[harmonic transition-state theory on r2SCAN+rVV10//rev-vdW-DF2] MoO2Cl2* dissociation to MoOCl2* + O* on Al/Mo(110) with 14.3 Al atoms/nm², cell cross-section 1.12 nm^2 (remark: the same calculation in rev-vdW-DF2 missed its lab check on clean surfaces' barriers; may be too fast, as any rise to the separated fragments isn't counted): log10 of the reaction probability per collision from the gas (300 °C) = 0.0
[harmonic transition-state theory on RPBE//rev-vdW-DF2] CH3CH(CH3)OH(ads) → CH3CH(CH2)OH(ads) + H(ads) on Me-amd-precovered (2.5 nm⁻²) Ir(111), 1.61 nm² cell, Me-amd: N,N'-dimethylacetamidinate (remark: any barrier to entering the layer is left out; may be too fast, as any rise to the separated fragments isn't counted): log10 of the reaction probability per collision from the gas (300 °C, if the layer doesn't block it) = -18.3
[harmonic transition-state theory on r2SCAN+rVV10//rev-vdW-DF2] surface reaction CH3OH* → CH3O* + H* over Ru(10-15) in the presence of 1.8 adsorbed acac groups per nm², 1.69 nm² cell, acac: acetylacetonate (remark: the same calculation in rev-vdW-DF2 missed its lab check on clean surfaces' barriers; the barrier may be too high, as the path starts above the reactants' lowest state; any barrier to entering the layer is left out): log10 of the reaction probability per collision from the gas (300 °C, if the layer doesn't block it) = -0.1